Calculated properties

an M-phase (P21/c) ZrO$_{2}$ (001) film with 6 layers of metal ions and vacuum on both sides (p(2×1), clean surfaces, 1 substitutional Nb at Zr sites with 1 N at O sites per 54 Å² cell, dopants in the middle of the film) was studied in r2SCAN+rVV10 (remark: not checked against measurements), where its mean CN_eff(Nb) equals 5.4, its mean niobium bond length ⟨d⟩ equals 2.023 Å, its average Bader charge on the niobium atoms equals 2.72 e, its average number of cation neighbors of N equals 4, its mean nitrogen bond length ⟨d⟩ equals 2.190 Å and its average Bader charge on the nitrogen atoms equals -1.55 e.